{"formula": "SrBiAuTe3", "sg": "P2_1/m", "xc": "r2SCAN+rVV10", "elastic stiffness constant C44 [GPa]": 15.8, "elastic stiffness constant C55 [GPa]": 15.6, "elastic stiffness constant C66 [GPa]": 32.8, "elastic stiffness constant C15 [GPa]": -3.1, "elastic stiffness constant C25 [GPa]": -1.6, "elastic stiffness constant C35 [GPa]": -0.2}
{"formula": "Fe3Rh4Zn", "sg": "R-3m", "xc": "DFT-r2SCAN", "average net Bader charge per Fe atom [e]": 0.71, "average net Bader charge per Rh atom [e]": -0.63, "average net Bader charge per Zn atom [e]": 0.39}